Calculated properties

Formula & System & Theory & Remark & Result \\
\hline
H at an interstitial site in amorphous In-Ga-Sn oxide (In:Ga:Sn = 4:1:1 at. ratio) & mean value over samples & HSE06 + transition-state theory with r2SCAN prefactors & a learned potential made the glass; the activation energy is too high, to judge by measurements on In-Ga-Zn oxides & log10 of the defect's diffusivity in cm²/s (at 100 °C, Fermi level at the conduction band minimum, with trapping at charge -1) -19.5; log10 of the defect's diffusivity in cm²/s (at 200 °C, Fermi level at the conduction band minimum, with trapping at charge -1) -15.7; log10 of the defect's diffusivity in cm²/s (at 300 °C, Fermi level at the conduction band minimum, with trapping at charge -1) -13.2; log10 of the defect's diffusivity in cm²/s (at 400 °C, Fermi level at the conduction band minimum, with trapping at charge -1) -11.4 \\
interstitial H in a-InGaZnO$_{4}$ cooled at a rate of 3 K ps⁻¹ & structure 2, 168 atoms per cell & HISS + transition-state theory with r2SCAN prefactors & a learned potential made the glass; the activation energy is too high, to judge by measurements & log10 of the defect's diffusivity in cm²/s (charge +1, at 100 °C) -19.6; log10 of the defect's diffusivity in cm²/s (charge +1, at 200 °C) -15.6; log10 of the defect's diffusivity in cm²/s (charge +1, at 300 °C) -13.1; log10 of the defect's diffusivity in cm²/s (charge +1, at 400 °C) -11.3 \\
H at an interstitial site in amorphous In-Ga-Zn oxide (In:Ga:Zn = 1:3:6 at. ratio) & structure 7, 154 atoms per cell & HSE06 + transition-state theory with r2SCAN prefactors & a learned potential made the glass; the activation energy is too high, to judge by measurements & log10 of the defect's diffusivity in cm²/s (charge +1, at 100 °C) -15.7; log10 of the defect's diffusivity in cm²/s (charge +1, at 200 °C) -12.6; log10 of the defect's diffusivity in cm²/s (charge +1, at 300 °C) -10.6; log10 of the defect's diffusivity in cm²/s (charge +1, at 400 °C) -9.3 \\